{"compound": "hydroxylated monoclinic HfO2(-111), with 2.3 terminal OH and 2.3 bridging OH per nm²", "system": "surface Hf atom (bonded to 6 O, and to O of the adsorbate; 1.6 Å below the adsorbate-free surface's top heavy atom) beside the adsorbed product of the step O-H* + VOCl3 → O-VOCl2* + HCl, coverage 0.76 per nm²", "method": "r2SCAN on r2SCAN+rVV10 geometries", "remark": "the product may have lower forms", "Bader charge of Hf (ground state) [e]": 2.67, "Bader charge of Hf (with the core hole, counting its charge) [e]": 2.83}
{"compound": "substitutional hafnium on an titanium site in a-Ti₄₇N₃₃O₂₀", "system": "sample mean, one value per site", "method": "r2SCAN", "remark": "a learned potential made the glass", "Bader charge of Hf [e]": 2.03, "Bader volume of Hf [Å³]": 11.2, "magnetic moment of Hf [μB]": 0, "distance from Hf to its nearest atom [Å]": 2.10}
{"compound": "α-Al₂O₃(0001) with mixed termination after chlorination, 5.1 terminal Cl and 5.1 bridging OH per square nanometre", "system": "Hf atom (in C9H24HfN3; bonded to 3 N, and to 2 Cl and O of the surface) of the adsorbed product of the step O-H* + Hf(NEtMe)4 → O-Hf(NEtMe)3* + HNEtMe, surface concentration Γ = 0.73 nm⁻²", "method": "r2SCAN on r2SCAN+rVV10 geometries", "remark": "the product may have lower forms", "Bader charge of Hf (ground state) [e]": 2.41, "Bader charge of Hf (with the core hole, counting its charge) [e]": 2.38, "adsorbate's gain of Bader electrons with the core hole (which overstates the charge transfer)": 0.44}
{"compound": "Mo₃Si", "space_group": "Pm-3n", "system": "vacancy-mediated Hf diffusion, replacing molybdenum, with a molybdenum-site vacancy as its partner", "method": "r2SCAN", "Bader charge of Hf (at the transition state) [e]": 1.13, "magnetic moment of Hf (at the transition state) [μB]": 0, "relaxation volume (at the transition state) [Å³]": 2.4, "shortest Hf-Si distance (at the transition state) [Å]": 2.52, "shortest Hf-Mo distance (at the transition state) [Å]": 2.57}
{"compound": "TiN(111), with a full layer of NH in the places of the next N", "system": "Hf atom (bonded to 4 O, and to 3 N of the surface) of intact adsorbed Hf(OMe)4, coverage 1.08 per nm²", "method": "r2SCAN on r2SCAN+rVV10 geometries", "remark": "an idealized termination", "Bader charge of Hf (ground state) [e]": 2.56, "Bader charge of Hf (with the core hole, counting its charge) [e]": 2.64, "adsorbate's gain of Bader electrons with the core hole (which overstates the charge transfer)": 0.56}
{"compound": "TiN(111)/Hf₀.₅Zr₀.₅O₂ (orthorhombic)/TiN(111) + 5.6 O/nm²", "system": "Hf atom (bonded to 6 O at 2.05 to 2.40 Å and 1 N at 2.09 Å; 2.1 Å from the defect's centre; 2.8 Å into the orthorhombic Hf0.5Zr0.5O2 from the electrode's outer plane that the polarization points towards) at an O vacancy (1.5 Å outside the electrode's outer plane that the polarization points towards) in a stack", "method": "r2SCAN", "remark": "one small model of the interface; the oxide has a head-to-head domain wall; includes a wider rearrangement of the stack; atoms move off their sites", "Bader charge of Hf (ground state) [e]": 2.59, "gain of electrons on the atom with a core hole (in the bands within about 1 eV of the Fermi level)": 0.55}
{"compound": "HfZrO₄", "space_group": "Pc", "system": "Ti at the Hf position paired with Ga at the Hf position, defect with net charge -1 in the polar orthorhombic polymorph, (001) planes occupied alternately by hafnium and zirconium", "method": "r2SCAN", "Bader charge of Hf (one atom 5.5 Å from the defect's centre) [e]": 2.66, "Bader charge of O (one atom 6.4 Å from the defect's centre) [e]": -1.34}
{"compound": "bare w-ZnO(10-10)", "system": "Hf atom (bonded to 4 Cl, and to 2 O of the surface) of intact adsorbed HfCl4, surface concentration Γ = 0.75 nm⁻²", "method": "r2SCAN on r2SCAN+rVV10 geometries", "remark": "less sure, as electrons probably drifted into a level that the hole pulls down", "Bader charge of Hf (with the core hole, counting its charge) [e]": 2.47, "adsorbate's gain of Bader electrons with the core hole (which overstates the charge transfer)": 0.53}
{"compound": "hafnium interstitial in amorphous Ni₆₀Nb₄₀", "system": "initial guess: largest voids, structure relaxed, mean across sites", "method": "r2SCAN", "remark": "a learned potential made the glass", "Bader charge of Hf (at the easiest hop's saddle) [e]": 1.34, "Bader volume of Hf (at the easiest hop's saddle) [Å³]": 14.0, "magnetic moment of Hf (at the easiest hop's saddle) [μB]": 0, "distance from Hf to its nearest atom (at the easiest hop's saddle) [Å]": 2.44}
{"compound": "hydroxylated hexagonal La₂O₃(0001) with a surface OH concentration of 10.0 × 10¹⁴ cm⁻²", "system": "Hf atom (in C9H24HfN3; bonded to 3 N, and to 2 O of the surface) of the adsorbed product of the step O-H* + Hf(NEtMe)4 → O-Hf(NEtMe)3* + HNEtMe, surface concentration Γ = 0.83 nm⁻²", "method": "r2SCAN on r2SCAN+rVV10 geometries", "remark": "one of several forms of this termination; the surface is metastable, as it has a lower form; the product may have lower forms", "Bader charge of Hf (ground state) [e]": 2.44}
{"compound": "chlorine-passivated Ge(100)-2×1 surface with a single Cl on every dimer atom", "system": "Hf atom (in C8H24HfN4; bonded to 4 N, and to Cl of the surface) of reacted Hf(NMe2)4 (turned into C8H24ClHfN4 (with Cl from the slab, on Ge)), surface concentration Γ = 0.78 nm⁻²", "method": "r2SCAN on r2SCAN+rVV10 geometries", "remark": "other products may be lower", "Bader charge of Hf (ground state) [e]": 2.33, "Bader charge of Hf (with the core hole, counting its charge) [e]": 2.31, "adsorbate's gain of Bader electrons with the core hole (which overstates the charge transfer)": 0.23}